First-principles data

Q: What does r2SCAN give for Sc2Se2S in C2/m, monoclinic?
A: The Vzz at the S nucleus is -1.38 ×10²¹ V/m², the S quadrupolar asymmetry parameter ηQ is 0.34, the magnitude of the S quadrupole coupling constant is 2.32 MHz and the highest pure quadrupole resonance frequency of sulfur is 1.18 MHz.